Calculated properties

Q: What does r2SCAN+rVV10 give for polar orthorhombic (Pca21) ZrO2 with Si on 3.12% of the cation sites and Ti on 3.12% of the cation sites (no applied stress, random alloy modelled by one Zr30SiTiO64 SQS, single-domain, axis convention: 1 the longest axis, 3 parallel to P on the fluorite-referenced branch) (remark: the polar phase is strongly distorted)?
A: The clamped-ion component C33 of the elastic tensor is 453 GPa.